When tetragonal scandium aluminum selenide Sc12AlSe16 (space group P-4m2) is calculated with r2SCAN meta-GGA, the mass per unit volume is 4.71 g cm⁻³, the energy relative to competing phases is 58 meV/atom, the cohesive energy per atom is 5.03 eV per atom and the DOS at the Fermi level is 0.38 per eV per atom. When Mg24Pt16Zn9 (space group R3m) is calculated with r2SCAN meta-GGA, the mass per unit volume is 8.53 g cm⁻³, the energy relative to competing phases is 28 meV/atom and the cohesive energy per atom is 3.64 eV per atom. When monoclinic Cd7Hg7GdLiTe8Se8 (space group Pm) is calculated with r²SCAN+rVV10, the mass per unit volume is 6.73 g cm⁻³, the energy relative to competing phases is 84 meV/atom and the cohesive energy per atom is 2.47 eV per atom. When cubic lanthanum carbide La4C (space group Pm-3m) (treated as non-magnetic) is calculated with r2SCAN meta-GGA, the mass per unit volume is 6.12 g cm⁻³, the cohesive energy per atom is 4.62 eV per atom and the DOS at the Fermi level is 1.641 per eV per atom. When orthorhombic titanium tantalum tungsten phosphide TiTa2WP4 (space group Pmm2) is calculated with r2SCAN meta-GGA, the mass per unit volume is 9.76 g cm⁻³, the energy relative to competing phases is 29 meV/atom, the cohesive energy per atom is 6.19 eV per atom and the DOS at the Fermi level is 0.11 per eV per atom. We ran r2SCAN meta-GGA on triclinic aluminum niobium oxide Al4Nb3O14 (space group P-1) and found that its mass per unit volume is 4.82 g cm⁻³, its energy relative to competing phases is 73 meV/atom and its cohesive energy per atom is 6.47 eV per atom. When trigonal Hf2Ru5Ga2 intermetallic (space group P-3m1) is calculated with r2SCAN meta-GGA, the mass per unit volume is 12.27 g cm⁻³, the energy relative to competing phases is 76 meV/atom, the cohesive energy per atom is 6.05 eV per atom and the DOS at the Fermi level is 0.45 per eV per atom. When orthorhombic RbSrGaP2O8 (space group C222) is calculated with r2SCAN meta-GGA, the mass per unit volume is 3.04 g cm⁻³, the energy relative to competing phases is 87 meV/atom and the cohesive energy per atom is 5.24 eV per atom. When rhombohedral gold titanium nitride Au2Ti4N3 (space group R-3m) is calculated with r2SCAN meta-GGA, the mass per unit volume is 9.56 g cm⁻³, the cohesive energy per atom is 5.86 eV per atom and the DOS at the Fermi level is 0.542 per eV per atom. We ran r2SCAN meta-GGA on tetragonal Sc2Lu2Si2C (space group I4/mmm) and found that its mass per unit volume is 6.11 g cm⁻³, its cohesive energy per atom is 5.63 eV per atom and its DOS at the Fermi level is 0.062 per eV per atom. When chalcopyrite In0.5Al0.5As (space group I-42d) is calculated with r2SCAN meta-GGA, the mass per unit volume is 4.77 g cm⁻³, the energy relative to competing phases is 2 meV/atom and the cohesive energy per atom is 3.43 eV per atom. When tetragonal V2Sr2AsO3 (space group P4/nmm) is calculated with r2SCAN meta-GGA, the mass per unit volume is 5.42 g cm⁻³, the cohesive energy per atom is 5.34 eV per atom and the DOS at the Fermi level is 0.301 per eV per atom. We ran r2SCAN meta-GGA on hexagonal tantalum oxide TaO (space group P-62m) and found that its mass per unit volume is 14.05 g cm⁻³, its energy relative to competing phases is 601 meV/atom, its cohesive energy per atom is 6.98 eV per atom and its DOS at the Fermi level is 0.64 per eV per atom. We ran r2SCAN meta-GGA on Li2Pd5H3 (space group I4/mmm) and found that its mass per unit volume is 8.43 g cm⁻³, its cohesive energy per atom is 3.27 eV per atom and its DOS at the Fermi level is 0.502 per eV per atom. We ran r2SCAN meta-GGA on triclinic Ru2O2F5 (space group P-1) and found that its mass per unit volume is 4.40 g cm⁻³, its energy relative to competing phases is 52 meV/atom and its cohesive energy per atom is 4.15 eV per atom. When cubic RaSi2S5 (space group Fd-3m) is calculated with r2SCAN meta-GGA, the mass per unit volume is 3.47 g cm⁻³, the energy relative to competing phases is -32 meV/atom and the cohesive energy per atom is 4.46 eV per atom.